Simulation summary

crystal; symmetry; method; remark; magnetic moment [μB/atom]
defect chalcopyrite ZnGa₂Se₄; I-4; rev-vdW-DF2; -; 0.0
CuFeF₄ (copper iron fluoride); C2/m; r2SCAN; -; 0.0
NdBi₂O₄Cl; P4/mmm; r2SCAN+rVV10; 4f moments left out; 0.0
NaBaCl3; Cmcm; r2SCAN+rVV10; -; 0.0
Ta₃V₂Si₃C; P6₃/mcm; PBE; -; 0.0
intermetallic LiGaSn₂; I4₁/amd; r2SCAN; -; 0.0
RbLi₂YF₆ (rubidium lithium yttrium fluoride); Pmc2₁; r2SCAN; -; 0.0
RaBiO₂Br; Cmcm; r2SCAN+rVV10; -; 0.0
TlAuS₂ (thallium gold sulfide); Cmcm; r2SCAN; -; 0.0
CrVO4-type FePO₄; -; r2SCAN+U; -; 0.0
Re₂Os₅B₄ (rhenium osmium boride); R3m; PBE; -; 0.0
MoNiAs (molybdenum nickel arsenide); Pnma; PBE; -; 0.0
NaMn₂AlO₆ (sodium manganese aluminum oxide); R3; r2SCAN; -; 0.0
Mg4Ni5Si3; Amm2; r2SCAN; -; 0.0
K₂NiMnCl₆ (potassium nickel manganese chloride); P2₁/c; r2SCAN+U; -; 0.0
K₂LiInF₆ (potassium lithium indium fluoride); R3; PBE0; -; 0.0